Crystal & Symmetry & Case & Method & Remark & net spin magnetization integrated over the cell [μB] & Largest single-site spin moment (m_max) [μB] \\
\hline
SrAl2B2O7 & R32 & neutral Al vacancy, 36-atom cell & GGA-PBEsol & - & 3 & 0.657 \\
trigonal AlInN2 & P3m1 & N_i[0], biaxially strained by +1.5% in the (0001) plane (ordered-cell indices), supercell of 36 atoms & GGA-PBE & - & 1.074 & 0.263 \\
hexagonal SnNaP & P63mc & P_Sn[0], 24 atoms/cell & rSCAN & doubtful & 0.100 & 0.012 \\
trigonal Mo2SSe3 & P-3m1 & S_Mo[0] (next to 3 S and 3 Se), 36 atoms/cell & PBE+D3(BJ) & doubtful & 0.124 & 0.020 \\
trigonal Sn2BrI3 & P3m1 & V_Sn[0] (next to 6 I), 24 atoms/cell & DFT-LDA & doubtful & 0.479 & 0.050 \\
trigonal GaScYN3 & P3m1 & C_N (next to 3 Ga and 3 Y), 1-in-12 doping, with -3% equibiaxial strain parallel to (0001) & GGA-PBEsol & doubtful: the moment doesn't fit the electron count, so bands are partly filled on this k-mesh & 0.790 & 0.172 \\
trigonal Zn2MgTe3 & P3m1 & Zn_Te[0] (site 5 of 6), 36 atoms/cell & r2SCAN meta-GGA & doubtful: the moment doesn't fit the electron count, so bands are partly filled on this k-mesh & 1.556 & 0.171 \\
hexagonal Ni2RbCsCl6 & P-6m2 & V_Cl[0] (site 1 of 2), 30 atoms/cell & r2SCAN meta-GGA & - & 11 & 1.602 \\
HfSiC2 & R3m & In substituting for Si, 14.3% In & GGA-PBEsol & doubtful & 0.333 & 0.017 \\
BiSbTe3 & - & Bi_Te[0] (next to 3 Bi and 3 Sb) in a sheet, 20 atoms/cell & GGA-PBE & doubtful: the moment doesn't fit the electron count, so bands are partly filled on this k-mesh & 0.771 & 0.116 \\
chalcopyrite MgSiN2 & I-42d & neutral N interstitial, 32-atom cell & DFT-LDA & - & 1 & 0.283 \\
trigonal Ga4Se3S & P3m1 & Zn_Ga (site 2 of 4), 1 out of 16 & DFT-LDA & doubtful & 0.000 & 0.000 \\
monoclinic Ge3Si3N8 & Pm & Al_Si (site 2 of 3), 1 out of 6 & revPBE+D3 & doubtful: the moment doesn't fit the electron count, so bands are partly filled on this k-mesh & 0.697 & 0.071 \\
monoclinic ZnMgO2 & Pm & V_Mg[0] (site 3 of 3), 24 atoms/cell & vdW-DF & - & 2 & 0.489 \\
orthorhombic lanthanum dititanate (La2Ti2O7) & Cmc21 & Ti-site vanadium (site 2 of 2), 1 out of 8 & r²SCAN+D3(BJ)-ATM & - & 1 & 0.682 \\
Na4SiGeO6 & Cm & neutral Na vacancy (site 2 of 4), 24-atom cell & DFT-LDA & - & 1 & 0.180 \\